TiRuNiAl (P4mm) | DFT (r2SCAN) | resistivity–mean free path product in the basal plane 12.33 10⁻¹⁶ Ω m² | product of resistivity and electron mean free path along the c direction 85.80 10⁻¹⁶ Ω m²
B2 CoAl (Pm-3m), -0.5% biaxial strain in the (001) plane | DFT (r2SCAN) | resistivity–mean free path product in the basal plane 20.41 10⁻¹⁶ Ω m² | product of resistivity and electron mean free path along the c direction 18.61 10⁻¹⁶ Ω m² | strain-induced change in total energy 0.700 meV per atom | mean in-plane stress σ∥ (positive = tensile) -1.884 GPa
GeS (P-6m2) | DFT (PBEsol) | resistivity–mean free path product in the basal plane 18.62 10⁻¹⁶ Ω m² | product of resistivity and electron mean free path along the c direction 12.86 10⁻¹⁶ Ω m²
alpha-diplatinum silicide, pressurized to 6 GPa | DFT (PBEsol) | resistivity–mean free path product in the basal plane 17.22 10⁻¹⁶ Ω m² | product of resistivity and electron mean free path along the c direction 6.086 10⁻¹⁶ Ω m²
Ag₃Ir (P-6m2) | DFT (PBEsol) | resistivity–mean free path product in the basal plane 6.988 10⁻¹⁶ Ω m² | product of resistivity and electron mean free path along the c direction 14.89 10⁻¹⁶ Ω m²
fcc copper, -2.25% biaxial strain parallel to (001) | DFT (LDA) | resistivity–mean free path product in the basal plane 6.326 10⁻¹⁶ Ω m² | product of resistivity and electron mean free path along the c direction 6.169 10⁻¹⁶ Ω m² | mean in-plane stress σ∥ (positive = tensile) -4.886 GPa
anti-NiAs-type niobium(III) nitride, +2% (0001) biaxial strain, out-of-plane dimension fixed | DFT (r2SCAN) | resistivity–mean free path product in the basal plane 27.58 10⁻¹⁶ Ω m² | product of resistivity and electron mean free path along the c direction 18.88 10⁻¹⁶ Ω m² | strain-induced change in total energy 21.32 meV per atom | mean in-plane stress σ∥ (positive = tensile) 15.31 GPa
indium metal (In) (I4/mmm) | DFT (r2SCAN) | resistivity–mean free path product in the basal plane 6.742 10⁻¹⁶ Ω m² | product of resistivity and electron mean free path along the c direction 7.754 10⁻¹⁶ Ω m²
B11 TiCu, pressurized to 6 GPa | DFT (PBEsol) | resistivity–mean free path product in the basal plane 9.153 10⁻¹⁶ Ω m² | product of resistivity and electron mean free path along the c direction 13.36 10⁻¹⁶ Ω m²
RuAgPt2 (P3m1) | DFT (PBEsol) | resistivity–mean free path product in the basal plane 6.413 10⁻¹⁶ Ω m² | product of resistivity and electron mean free path along the c direction 11.26 10⁻¹⁶ Ω m²
hexagonal close-packed metallic silver, pressurized to 4.5 GPa | DFT (r2SCAN) | resistivity–mean free path product in the basal plane 7.992 10⁻¹⁶ Ω m² | product of resistivity and electron mean free path along the c direction 8.709 10⁻¹⁶ Ω m²
MoTaCN (P4/mmm) | DFT (PBEsol) | resistivity–mean free path product in the basal plane 4.436 10⁻¹⁶ Ω m² | product of resistivity and electron mean free path along the c direction 9.473 10⁻¹⁶ Ω m²